Computed values

Within LDA, PbAs2O6 [P-31m] (at 7.5 GPa) is found to have an electron band mass of 0.37 m_0.
Zr5Si2C3 [R-3m] (lattice parameters set to Zr5Ga2C3 values) was studied in GGA-PBEsol, where its bulk modulus equals 139 GPa.
C10HgMn2O10 [P-1] (+3% biaxial strain parallel to (010)) was studied in r2SCAN+rVV10, where its strain energy equals 1.643 meV atom⁻¹ and its average of the two in-plane principal stresses (tension taken as positive) equals 0.554 GPa.
Fe5Ga4Si [P4/mmm] (on the lattice of Fe5Al4Si) was studied in GGA-PBEsol, where its average nearest-neighbour interatomic distance equals 2.430 angstrom and its first-shell ⟨d⟩ at the Ga site equals 2.557 angstrom.
C3H6N8O [P21/c] (at p = 4 GPa) was studied in rVV10, where its theoretical smallest direct gap equals 2.799 eV.
Within r²SCAN, CdWN2 [P63/mmc] (lattice parameters set to ZnWN2 values) is found to have a bulk modulus of 465 GPa.
Within HSEsol, Pb2Mg5S4Se3 [R3m] is found to have a theoretical band gap Eg of 1.30 eV.
Within r²SCAN, KCr2F7 [Cmmm] (lattice parameters set to KTi2F7 values) is found to have a highest spin magnetic moment among all atomic sites of 2.531 Bohr magnetons.
Within r²SCAN, NiPdIn2 [Pmmm] (P4/mmm-type ordering) is found to have a density of states within about 0.4 eV of the Fermi energy of 0.415 states/eV per atom and a total-energy difference E − E(ordered Pmmm) of 15.62 meV atom⁻¹.
Within LDA+SOC, YbMn2Ge2 [I4/mmm] (+1.6% biaxial strain in the (001) plane, other dimensions held) (remark: not the ground state; 4f moments left out) is found to have a net magnetic moment μ of 0.94 μB per atom.
TiFe3Al2 [P4/mmm] was studied in BLYP, where its net magnetic moment μ equals 0.21 μB per atom.
Within PET-OMat-S (machine-learned potential), Fe3Pd5 [P4/mmm] (-2.4% [100] uniaxial strain) is found to have a cell volume per atom of 14.0 Å³ per atom.
Si5C [Fmmm] was studied in GGA-PBEsol, where its cell volume per atom equals 17.9 Å³ per atom.
Within BEEF-vdW, Hf5Pt3 [P4/mmm] is found to have a cell volume per atom of 19.4 Å³ per atom.
Within GGA-PBEsol, Ag7Cu [C2/m] (remark: without LO-TO splitting) is found to have a highest-frequency Γ mode without LO–TO splitting of 190 cm⁻¹.
Y2ScNi9 [R-3m] (at 4.5 GPa) was studied in BEEF-vdW, where its density of states within about 0.4 eV of the Fermi energy equals 0.954 states/eV per atom, its spin polarisation of the electronic states near the Fermi level equals -4.05 % and its highest spin magnetic moment among all atomic sites equals 0.052 Bohr magnetons.
Within PET-OMat-S+D3(BJ) (machine-learned potential), Hf2CN4 [P-3m1] is found to have a formation energy from the elements of -1.28 eV per atom.
FePd [R-3m] was studied in SevenNet-l3i5 (machine-learned potential), where its G_VRH equals 36.99 GPa, its aggregate Young's modulus Y (VRH) equals 104.1 GPa, its elastic stiffness coefficient c11 equals 276.6 GPa, its elastic stiffness coefficient c12 equals 172.1 GPa, its elastic stiffness coefficient c13 equals 154.3 GPa and its elastic stiffness coefficient c33 equals 198.1 GPa.
Ru2Ni3PtAl6 [P4/mmm] was studied in r²SCAN, where its formation energy from the elements equals -0.77 eV per atom.
Within LAK, Pd2PtC2 [C2] (-4.5% biaxial strain parallel to (010)) is found to have a theoretical band gap Eg of 0.00 eV.
A two-dimensional (2D) nanosheet of MoReSe4 (uniaxial strain of -0.5% parallel to the shortest primitive vector) was studied in GGA-PBEsol, where its vacuum work function equals 4.36 eV.
D022 TaPd3 [I4/mmm] (+0.8% [100] uniaxial strain) was studied in SevenNet-l3i5 (machine-learned potential), where its strain energy equals 0.322 meV atom⁻¹ and its uniaxial stress (+ tensile, − compressive) equals 0.839 GPa.
TaTiRh2 [P4/mmm] was studied in GGA-PBEsol, where its formation energy from the elements equals -0.53 eV per atom.
Within PET-OMat-S (machine-learned potential), LaIrGe2 [Cmcm] is found to have a formation energy from the elements of -0.82 eV per atom.
Ca4SSe3 [Cmmm] was studied in GGA-PBEsol, where its bulk modulus equals 54 GPa.
Mg2In4AlZnSn4 [I222] was studied in LDA (remark: doubtful), where its density of states within about 0.4 eV of the Fermi energy equals 0.373 states/eV per atom.
TiRu3 [I4/mmm] (on the lattice of TiAl3) was studied in HSE, where its theoretical band gap Eg equals 0.00 eV.
Within GGA-PBEsol, InCuTiCl6 [P312] (-1.5% biaxial strain in the (0001) plane) is found to have a cell volume per atom of 25.0 Å³ per atom.
Within PBEsol+D3, Rb2K2HgP2 [R-3m] is found to have a cell volume per atom of 35.5 Å³ per atom.
Within r2SCAN+rVV10, tetragonal bilayer Ruddlesden–Popper La3Ni2O7 is found to have a theoretical band gap Eg of 0.00 eV.
SnBr3 [R-3] was studied in r2SCANh, where its theoretical smallest direct gap equals 3.294 eV.
Within mBEEF, SrCrPO2 [P4/mmm] (at p = 4 GPa) is found to have a cell volume per atom of 13.7 Å³ per atom.